DFT results

Al1 La1 Zn1 in Imm2, neutral antisite Zn on the La sublattice (site 1 of 2), 24 atoms per supercell | HSE12 (remark: doubtful: the average over energy may be far from the value at the Fermi level itself, and can even change the other way) | DOS near E_F (about ±0.4 eV) 0.331 states/eV per atom
Ca2Rh4InGa3 in P-4m2 | GGA-PBEsol | DOS near E_F (about ±0.4 eV) 0.407 states/eV per atom
La4 Po1 Te3 in Pm-3m | GGA-PBEsol | DOS near E_F (about ±0.4 eV) 0.704 states/eV per atom
Pt1 Se1 Te1 in P-3m1, neutral antisite Se on the Pt sublattice (next to 3 Se and 3 Te), 36 atoms per supercell | TM | DOS near E_F (about ±0.4 eV) 0.346 states/eV per atom
Ga6 Hf1 Sc1 in P4/mmm, neutral Ga monovacancy (next to 8 Ga and 4 Hf), 32 atoms per supercell | HSE | DOS near E_F (about ±0.4 eV) 0.282 states/eV per atom
YSc2AlC in P4/mmm, neutral Y vacancy, 30-atom cell | r2SCAN+SOC | DOS near E_F (about ±0.4 eV) 0.500 states/eV per atom
Mo2 N3 Zr1 in P63/mcm | r²SCAN | DOS near E_F (about ±0.4 eV) 0.461 states/eV per atom
Mo1 Si4 Ti3 in Pmmm | GGA-PBEsol | DOS near E_F (about ±0.4 eV) 0.627 states/eV per atom
Hf2 Se4 Ta1 Te2 in P3m1 | HSE06+D3(BJ) | DOS near E_F (about ±0.4 eV) 0.267 states/eV per atom
Cr1 Ni4 Zr1 in F-43m, neutral antisite Ni on the Cr sublattice, 24 atoms per supercell | HSEsol (remark: not the ground state) | DOS near E_F (about ±0.4 eV) 0.419 states/eV per atom | spin polarization near E_F -13.72 % | cell spin magnetic moment 19.37 μ_B | largest local magnetic moment (spin contribution) 3.816 μ_B
TiB (titanium monoboride) in Pnma, Ga at the B position, doped with 6.25% gallium | HSE | DOS near E_F (about ±0.4 eV) 0.352 states/eV per atom
Ni1 S6 Ta3 in P6322, neutral Ta monovacancy (site 1 of 2), 40 atoms per supercell | HSE | DOS near E_F (about ±0.4 eV) 0.208 states/eV per atom | spin polarization near E_F 22.01 % | cell spin magnetic moment 6.461 μ_B | largest local magnetic moment (spin contribution) 1.453 μ_B
La5AgSn2 in I4/mmm, Li substituting for Ag, 1 in 4 | r2SCAN+rVV10+SOC | DOS near E_F (about ±0.4 eV) 0.996 states/eV per atom
rock-salt scandium monoselenide, Li at the Sc position, 1-in-16 replacement | AM05 | DOS near E_F (about ±0.4 eV) 0.579 states/eV per atom
Co1 Fe3 in P4/nmm, neutral Fe monovacancy (site 2 of 3), 32 atoms per supercell | GGA-PBEsol | DOS near E_F (about ±0.4 eV) 0.809 states/eV per atom | spin polarization near E_F 0.42 % | cell spin magnetic moment 69.46 μ_B | largest local magnetic moment (spin contribution) 2.661 μ_B
Al2 Co1 Rh1 in Fm-3m, neutral antisite Rh on the Co sublattice, 32 atoms per supercell | GGA-PBEsol (remark: doubtful) | DOS near E_F (about ±0.4 eV) 0.393 states/eV per atom
Sn2Te3 in R-3m, neutral H interstitial, 35-atom cell | LDA | DOS near E_F (about ±0.4 eV) 0.497 states/eV per atom
Ba3 Cu4 P4 in P-3m1, neutral B interstitial, 33 atoms per supercell | r²SCAN | DOS near E_F (about ±0.4 eV) 0.280 states/eV per atom
As1 Sn2 Te1 in P-3m1, neutral Sn monovacancy (next to 6 Te), 36 atoms per supercell | GGA-PBEsol | DOS near E_F (about ±0.4 eV) 0.449 states/eV per atom
Y5Ir3 in Cc, neutral Ir vacancy (10-fold site), 32-atom cell | GGA-PBEsol | DOS near E_F (about ±0.4 eV) 0.820 states/eV per atom
GeSiCSn in Pm, neutral Sn vacancy (site 2 of 2), 32-atom cell | r2SCAN+SOC | DOS near E_F (about ±0.4 eV) 0.220 states/eV per atom
Ge1 Sc4 Se3 in I4/mmm, neutral N interstitial, 32 atoms per supercell | HSE | DOS near E_F (about ±0.4 eV) 0.289 states/eV per atom
Ge1 Os1 Sc1 in P-62m, neutral Os monovacancy, 27 atoms per supercell | r²SCAN | DOS near E_F (about ±0.4 eV) 0.338 states/eV per atom
Bi5 Sr8 Zn1 in I-4 | r²SCAN | DOS near E_F (about ±0.4 eV) 0.387 states/eV per atom
Au4 In3 Sb2 Sn3 in Cm, neutral antisite Sb on the Au sublattice (next to 5 In and 3 Sb), 36 atoms per supercell | GGA-PBEsol | DOS near E_F (about ±0.4 eV) 0.421 states/eV per atom
Au1 Ga3 V12 in Pmmm, neutral Ga monovacancy (site 2 of 2), 32 atoms per supercell | BEEF-vdW | DOS near E_F (about ±0.4 eV) 1.330 states/eV per atom
S1 Se7 Ta2 W2 in P3m1, neutral interstitial S, 36 atoms per supercell | rVV10 | DOS near E_F (about ±0.4 eV) 0.398 states/eV per atom
Bi1 C2 Ga1 Sc4 in P-6m2, neutral Bi monovacancy, 32 atoms per supercell | r2SCAN+SOC | DOS near E_F (about ±0.4 eV) 0.375 states/eV per atom
Ge2 Ni1 Pd1 in P21/m | HSE | DOS near E_F (about ±0.4 eV) 0.251 states/eV per atom
Bi1 O12 Sc6 in R-3, neutral O monovacancy (3-fold site), 38 atoms per supercell | r²SCAN | DOS near E_F (about ±0.4 eV) 0.000 states/eV per atom
Cu1 Ge2 Mn1 Y1 in I-4m2, neutral antisite Ge on the Mn sublattice, 25 atoms per supercell | HSE12s | DOS near E_F (about ±0.4 eV) 0.294 states/eV per atom | spin polarization near E_F -28.28 % | cell spin magnetic moment 15.02 μ_B | largest local magnetic moment (spin contribution) 4.129 μ_B
MgZrPd2 in P4/mmm | HSE | DOS near E_F (about ±0.4 eV) 0.528 states/eV per atom